1. OsAl2B2 [P4/mbm], on the lattice of FeAl2B2: SevenNet-0 (machine-learned potential) elastic modulus C44 93.50 GPa, polycrystalline Poisson's ratio ν (Hill average) 0.349, longitudinal wave speed c_L in a polycrystal 6.916 km/s, polycrystalline shear wave velocity 3.329 km/s, Debye temperature from elastic wave velocities 525.8 K
2. AgFe2SbTe4 [I-42m]: SevenNet-l3i5 (machine-learned potential) (remark: not the ground state; doubtful: it relaxed to a cell whose proportions differ from the given one's by over 8%) elastic modulus C44 1.82 GPa, polycrystalline Poisson's ratio ν (Hill average) 0.435, longitudinal wave speed c_L in a polycrystal 2.686 km/s, polycrystalline shear wave velocity 0.910 km/s, Debye temperature from elastic wave velocities 101.5 K
3. V3Mo4 [I4/mmm]: PET-OMAD-S (machine-learned potential) elastic modulus C44 42.38 GPa, polycrystalline Poisson's ratio ν (Hill average) 0.371, longitudinal wave speed c_L in a polycrystal 5.836 km/s, polycrystalline shear wave velocity 2.642 km/s, Debye temperature from elastic wave velocities 366.2 K
4. FeCuAs2O6 [R3]: PET-OMat-S (machine-learned potential) elastic modulus C44 16.78 GPa, polycrystalline Poisson's ratio ν (Hill average) 0.303, longitudinal wave speed c_L in a polycrystal 4.459 km/s, polycrystalline shear wave velocity 2.370 km/s, Debye temperature from elastic wave velocities 334.6 K
5. Cs2LuInI6 [P4/mmm]: MACE-MPA-0 (machine-learned potential) elastic modulus C44 3.56 GPa, polycrystalline Poisson's ratio ν (Hill average) 0.216, longitudinal wave speed c_L in a polycrystal 2.052 km/s, polycrystalline shear wave velocity 1.236 km/s, Debye temperature from elastic wave velocities 110.8 K
6. Ba2IrRhAs2F2 [P-4m2]: PET-MAD-S 1.6 (machine-learned potential) elastic modulus C44 35.87 GPa, polycrystalline Poisson's ratio ν (Hill average) 0.297, longitudinal wave speed c_L in a polycrystal 3.797 km/s, polycrystalline shear wave velocity 2.040 km/s, Debye temperature from elastic wave velocities 247.7 K
7. Sn2GeN [P63/mmc]: MACE-MPA-0 (machine-learned potential) elastic modulus C44 18.17 GPa, polycrystalline Poisson's ratio ν (Hill average) 0.423, longitudinal wave speed c_L in a polycrystal 3.219 km/s, polycrystalline shear wave velocity 1.174 km/s, Debye temperature from elastic wave velocities 147.8 K
8. LaZnPS [R-3m]: GGA-PBEsol elastic modulus C44 33.60 GPa, polycrystalline Poisson's ratio ν (Hill average) 0.323, longitudinal wave speed c_L in a polycrystal 4.534 km/s, polycrystalline shear wave velocity 2.316 km/s, Debye temperature from elastic wave velocities 274.5 K
9. Y2NiAl4Ge2 [I4/mmm]: SevenNet-0 (machine-learned potential) elastic modulus C44 11.32 GPa, polycrystalline Poisson's ratio ν (Hill average) 0.388, longitudinal wave speed c_L in a polycrystal 4.677 km/s, polycrystalline shear wave velocity 2.004 km/s, Debye temperature from elastic wave velocities 254.0 K
10. CrCu4 [I4/m]: SevenNet-l3i5 (machine-learned potential) elastic modulus C44 53.84 GPa, polycrystalline Poisson's ratio ν (Hill average) 0.375, longitudinal wave speed c_L in a polycrystal 4.623 km/s, polycrystalline shear wave velocity 2.065 km/s, Debye temperature from elastic wave velocities 300.9 K
11. Y2AuMg [Fm-3m], on the lattice of Y2AuZn: r²SCAN elastic modulus C44 48.29 GPa, polycrystalline Poisson's ratio ν (Hill average) 0.332, longitudinal wave speed c_L in a polycrystal 4.300 km/s, polycrystalline shear wave velocity 2.158 km/s, Debye temperature from elastic wave velocities 253.8 K
12. BaSrCl4 [P4/mmm]: PET-MAD-S 1.6 (machine-learned potential) elastic modulus C44 9.41 GPa, polycrystalline Poisson's ratio ν (Hill average) 0.331, longitudinal wave speed c_L in a polycrystal 4.018 km/s, polycrystalline shear wave velocity 2.021 km/s, Debye temperature from elastic wave velocities 215.6 K
13. Hf2WV2Se10 [P-3m1]: DFT-LDA (remark: doubtful) elastic modulus C44 26.64 GPa, E_MAE (easy axis > 0) -0.012 meV per atom, magnetocrystalline anisotropy energy density (positive for an easy axis) -0.095 MJ/m³, orbital moment of the most magnetic element -0.004 μ_B, polycrystalline Poisson's ratio ν (Hill average) 0.198
14. HfTi3P2 [I4mm]: PET-OMat-S (machine-learned potential) elastic modulus C44 87.57 GPa, polycrystalline Poisson's ratio ν (Hill average) 0.254, longitudinal wave speed c_L in a polycrystal 6.227 km/s, polycrystalline shear wave velocity 3.575 km/s, Debye temperature from elastic wave velocities 474.3 K
15. HfV3O6 [R-3]: PET-OMat-S (machine-learned potential) elastic modulus C44 66.10 GPa, polycrystalline Poisson's ratio ν (Hill average) 0.332, longitudinal wave speed c_L in a polycrystal 6.497 km/s, polycrystalline shear wave velocity 3.257 km/s, Debye temperature from elastic wave velocities 459.0 K
16. MgNbPt2 [P4/mmm]: PET-OMAD-S (machine-learned potential) elastic modulus C44 107.3 GPa, polycrystalline Poisson's ratio ν (Hill average) 0.286, longitudinal wave speed c_L in a polycrystal 4.485 km/s, polycrystalline shear wave velocity 2.457 km/s, Debye temperature from elastic wave velocities 326.0 K
17. CrPt6Bi [P4/mmm]: MACE-MPA-0 (machine-learned potential) elastic modulus C44 31.50 GPa, polycrystalline Poisson's ratio ν (Hill average) 0.406, longitudinal wave speed c_L in a polycrystal 3.667 km/s, polycrystalline shear wave velocity 1.461 km/s, Debye temperature from elastic wave velocities 193.2 K
18. BaCdZn2 [R3m]: PET-MAD-S 1.6 (machine-learned potential) elastic modulus C44 11.60 GPa, polycrystalline Poisson's ratio ν (Hill average) 0.304, longitudinal wave speed c_L in a polycrystal 3.254 km/s, polycrystalline shear wave velocity 1.726 km/s, Debye temperature from elastic wave velocities 191.2 K
19. MgSc2SiN4 [I-42m], on the lattice of MgGa2SiN4: SevenNet-0 (machine-learned potential) elastic modulus C44 61.11 GPa, polycrystalline Poisson's ratio ν (Hill average) 0.442, longitudinal wave speed c_L in a polycrystal 8.447 km/s, polycrystalline shear wave velocity 2.734 km/s, Debye temperature from elastic wave velocities 413.8 K
20. MgCoIr2B [P4/mmm]: PET-OMat-S (machine-learned potential) elastic modulus C44 61.57 GPa, polycrystalline Poisson's ratio ν (Hill average) 0.263, longitudinal wave speed c_L in a polycrystal 5.079 km/s, polycrystalline shear wave velocity 2.881 km/s, Debye temperature from elastic wave velocities 403.7 K
21. Mo3Co2Ni [P-6m2], on the lattice of Mo3Ru2Ni: GGA-PBEsol elastic modulus C44 76.51 GPa, maximum site-projected spin moment 0.644 μ_B
22. Fe2Ni3Ge [P-3m1]: SevenNet-l3i5 (machine-learned potential) elastic modulus C44 30.97 GPa, polycrystalline Poisson's ratio ν (Hill average) 0.410, longitudinal wave speed c_L in a polycrystal 4.848 km/s, polycrystalline shear wave velocity 1.890 km/s, Debye temperature from elastic wave velocities 280.9 K
23. GaAl4BP6 [P3m1], on the lattice of GaAl4BAs6: PET-OMAD-S (machine-learned potential) elastic modulus C44 39.82 GPa, polycrystalline Poisson's ratio ν (Hill average) 0.180, longitudinal wave speed c_L in a polycrystal 6.568 km/s, polycrystalline shear wave velocity 4.101 km/s, Debye temperature from elastic wave velocities 485.2 K
24. Tl2VSCl5 [I4mm]: PET-MAD-S 1.6 (machine-learned potential) elastic modulus C44 14.69 GPa, polycrystalline Poisson's ratio ν (Hill average) 0.258, longitudinal wave speed c_L in a polycrystal 2.809 km/s, polycrystalline shear wave velocity 1.605 km/s, Debye temperature from elastic wave velocities 180.6 K